Computed values

Calculations on Hf6Al3CN2 [C2/m] with BEEF-vdW yield a density of states within about 0.4 eV of the Fermi level of 0.321 states/eV per atom. Calculations on B2 ScRu with DFT-r2SCAN yield a density of states within about 0.4 eV of the Fermi level of 0.835 states/eV per atom. Calculations on Ta4Nb4NiPd3 [I4mm, tetragonal] with rMS-RPBEl yield a density of states within about 0.4 eV of the Fermi level of 0.780 states/eV per atom. With r2SCAN+SOC, we obtain for MnAu4 [C2/m, monoclinic] (remark: not the ground state) a density of states within about 0.4 eV of the Fermi level of 0.330 states/eV per atom, a largest spin moment on one atom of 4.201 μB and a largest orbital moment on one atom, in size of 0.013 μB. In the lab, MnAu4 (I4/m) shows an ordered moment of 4.15 μB (for Mn).